Calculations on Co₂Si₄Zr₃ (space group C2/m, #12) with SevenNet-0 (machine-learned potential) yield a shear modulus (Hill average) of 55.77 GPa, a Young's modulus (Hill average) of 149.5 GPa and a Poisson's ratio (Hill average) of 0.340.

With PET-MAD-S 1.6 (machine-learned potential), we obtain for SrRhAuGa2 (space group P4/nmm) a shear modulus (Hill average) of 33.04 GPa, a Young's modulus (Hill average) of 87.54 GPa, an elastic constant C11 of 136.8 GPa, an elastic constant C12 of 53.47 GPa, an elastic constant C13 of 65.82 GPa and an elastic constant C33 of 107.2 GPa.

With MACE-MPA-0 (machine-learned potential), we obtain for HfZrTa4Al2C8 (space group P1) a shear modulus (Hill average) of 160.5 GPa, a Young's modulus (Hill average) of 405.5 GPa, a highest zone-centre vibration of the computed cell of 714.0 cm⁻¹, an energy of mixing from HfTa2AlC4 and ZrTa2AlC4 in the P1 structure of 2.251 meV/atom, a Poisson's ratio (Hill average) of 0.263 and a longitudinal speed of sound in a polycrystal of 6.913 km/s.

With MACE-MPA-0 (machine-learned potential), we obtain for Al₂B₃Ga₃P₈ (space group P222, #16) a shear modulus (Hill average) of 43.46 GPa, a Young's modulus (Hill average) of 111.5 GPa, a Poisson's ratio (Hill average) of 0.282, a Vickers hardness (empirical estimate) of 6.563 GPa, a longitudinal speed of sound in a polycrystal of 6.588 km/s and a transverse speed of sound in a polycrystal of 3.627 km/s.

With PET-OMat-S (machine-learned potential), we obtain for CMn₂ScSi₂Y (space group Cm, #8) a shear modulus (Hill average) of 67.69 GPa, a Young's modulus (Hill average) of 172.1 GPa, a Poisson's ratio (Hill average) of 0.271, a longitudinal speed of sound in a polycrystal of 6.604 km/s, a transverse speed of sound in a polycrystal of 3.700 km/s and an elastic Debye temperature of 497.5 K.

Calculations on Ga4TeSe2S (space group P2/m) with PET-MAD-S 1.6+D3(BJ) (machine-learned potential) yield a shear modulus (Hill average) of 18.92 GPa, a Young's modulus (Hill average) of 47.28 GPa and a Poisson's ratio (Hill average) of 0.249.

Calculations on Be3SeS2 (space group C2/m) with HSE06+D3 yield a shear modulus (Hill average) of 19.86 GPa, a Young's modulus (Hill average) of 50.12 GPa, an energy of mixing from BeSe and BeS in the P-3m1 structure of 2.608 meV/atom and a Poisson's ratio (Hill average) of 0.262.

Measurements on S2W (P63/mmc) find a Young's modulus of 302.4 GPa (monolayer). With r2SCAN+rVV10, we obtain for 2H-S₂W a shear modulus (Hill average) of 43.28 GPa, a Young's modulus (Hill average) of 104.8 GPa, an elastic constant C11 of 256.2 GPa, an elastic constant C12 of 59.40 GPa, an elastic constant C13 of 10.04 GPa and an elastic constant C33 of 48.91 GPa.

Calculations on TlCl2Br (space group Cm) with rVV10 yield a shear modulus (Hill average) of 6.50 GPa, a Young's modulus (Hill average) of 16.95 GPa and a Poisson's ratio (Hill average) of 0.304.

Calculations on IrRuScZr (space group F4̄3m, #216) with PET-OMAD-S (machine-learned potential) yield a shear modulus (Hill average) of 78.45 GPa, a Young's modulus (Hill average) of 205.0 GPa, an elastic constant C11 of 283.5 GPa, an elastic constant C12 of 122.8 GPa, an elastic constant C44 of 77.18 GPa and a Poisson's ratio (Hill average) of 0.306.

With MACE-MPA-0 (machine-learned potential), we obtain for AsCsNaRb (space group P6₃mc, #186) a shear modulus (Hill average) of 5.30 GPa, a Young's modulus (Hill average) of 13.16 GPa, a highest zone-centre vibration of the computed cell of 133.5 cm⁻¹, an energy of mixing from Rb2NaAs and Cs2NaAs in the P63/mmc structure of 7.487 meV/atom, a Poisson's ratio (Hill average) of 0.242 and a longitudinal speed of sound in a polycrystal of 2.189 km/s.

Calculations on MoO₃ (space group P4/nmm, #129) with PBEsol yield a shear modulus (Hill average) of 76.72 GPa, a Young's modulus (Hill average) of 190.0 GPa, an elastic constant C11 of 291.9 GPa, an elastic constant C12 of 158.4 GPa, an elastic constant C13 of 63.96 GPa and an elastic constant C33 of 111.8 GPa.

With MACE-MPA-0 (machine-learned potential), we obtain for CoCu₈ (space group I4/mmm, #139) a shear modulus (Hill average) of 50.75 GPa, a Young's modulus (Hill average) of 135.2 GPa, an elastic constant C11 of 221.3 GPa, an elastic constant C12 of 60.79 GPa, an elastic constant C13 of 119.6 GPa and an elastic constant C33 of 164.2 GPa.

Calculations on Cu₂I₄Mg (space group I4̄2m, #121) with r2SCAN yield a shear modulus (Hill average) of 10.56 GPa, a Young's modulus (Hill average) of 27.06 GPa, an elastic constant C11 of 31.35 GPa, an elastic constant C12 of 18.92 GPa, an elastic constant C13 of 15.34 GPa and an elastic constant C33 of 25.53 GPa.

Calculations on Ag₂Al₄CuIr (space group P3m1, #156) with PET-OMat-S (machine-learned potential) yield a shear modulus (Hill average) of 29.33 GPa, a Young's modulus (Hill average) of 81.09 GPa, an elastic constant C11 of 173.1 GPa, an elastic constant C12 of 113.3 GPa, an elastic constant C13 of 70.92 GPa and an elastic constant C33 of 181.9 GPa.

Calculations on As₂In₆N₃P (space group P31m, #157) with SevenNet-l3i5 (machine-learned potential) yield a shear modulus (Hill average) of 22.22 GPa, a Young's modulus (Hill average) of 60.46 GPa, an elastic constant C11 of 101.2 GPa, an elastic constant C12 of 60.98 GPa, an elastic constant C13 of 47.24 GPa and an elastic constant C33 of 140.0 GPa.

With SevenNet-l3i5 (machine-learned potential), we obtain for Lu₃Ni₂Pb₃Pd (space group P6̄2m, #189) a shear modulus (Hill average) of 20.85 GPa, a Young's modulus (Hill average) of 57.73 GPa, an elastic constant C11 of 110.6 GPa, an elastic constant C12 of 74.16 GPa, an elastic constant C13 of 72.71 GPa and an elastic constant C33 of 91.61 GPa.

Calculations on Ag5Cu4 (space group Fmm2) with PET-OMat-S (machine-learned potential) yield a shear modulus (Hill average) of 26.34 GPa, a Young's modulus (Hill average) of 72.92 GPa, a Poisson's ratio (Hill average) of 0.384, a longitudinal speed of sound in a polycrystal of 3.809 km/s, a transverse speed of sound in a polycrystal of 1.653 km/s and an elastic Debye temperature of 224.5 K.

With SevenNet-0 (machine-learned potential), we obtain for Al₃Co₂Zn (space group P4/mmm, #123) (remark: doubtful: it relaxed to a cell whose proportions differ from the given one's by over 8%) a shear modulus (Hill average) of 33.02 GPa, a Young's modulus (Hill average) of 91.12 GPa, an elastic constant C11 of 218.0 GPa, an elastic constant C12 of 128.6 GPa, an elastic constant C13 of 101.7 GPa and an elastic constant C33 of 120.9 GPa.

With PET-MAD-S 1.6 (machine-learned potential), we obtain for AgPtZr₄ (space group P4/mmm, #123) a shear modulus (Hill average) of 38.96 GPa, a Young's modulus (Hill average) of 103.8 GPa, an elastic constant C11 of 145.8 GPa, an elastic constant C12 of 92.21 GPa, an elastic constant C13 of 85.99 GPa and an elastic constant C33 of 117.3 GPa.

Calculations on Li₃Na₃NiO₆Zn₂ (space group P31m, #157) with MACE-MPA-0 (machine-learned potential) yield a shear modulus (Hill average) of 39.93 GPa, a Young's modulus (Hill average) of 100.7 GPa, a highest zone-centre vibration of the computed cell of 514.1 cm⁻¹, an energy of mixing from NaLiZnO2 and NaLiNiO2 in the P3m1 structure of 3.278 meV/atom, a Poisson's ratio (Hill average) of 0.261 and a longitudinal speed of sound in a polycrystal of 5.771 km/s.

With PET-OMAD-S (machine-learned potential), we obtain for ScTi3AsP (space group Amm2) a shear modulus (Hill average) of 64.98 GPa, a Young's modulus (Hill average) of 166.1 GPa, a highest zone-centre vibration of the computed cell of 364.1 cm⁻¹, an energy of mixing from ScTi3As2 and ScTi3P2 in the I4mm structure of 9.225 meV/atom, a Poisson's ratio (Hill average) of 0.278 and a longitudinal speed of sound in a polycrystal of 6.394 km/s.

Calculations on BiCa₂Pd₂ (space group P4/mbm, #127) with PET-MAD-S 1.6 (machine-learned potential) (remark: doubtful: it relaxed to a cell whose proportions differ from the given one's by over 8%) yield a shear modulus (Hill average) of 21.92 GPa, a Young's modulus (Hill average) of 58.56 GPa, an elastic constant C11 of 90.14 GPa, an elastic constant C12 of 46.91 GPa, an elastic constant C13 of 49.33 GPa and an elastic constant C33 of 68.01 GPa.

With MACE-MPA-0 (machine-learned potential), we obtain for Fe2Ni3 (space group C2/m) a shear modulus (Hill average) of 83.36 GPa, a Young's modulus (Hill average) of 217.7 GPa, a Poisson's ratio (Hill average) of 0.306, a longitudinal speed of sound in a polycrystal of 5.958 km/s, a transverse speed of sound in a polycrystal of 3.151 km/s and an elastic Debye temperature of 466.2 K.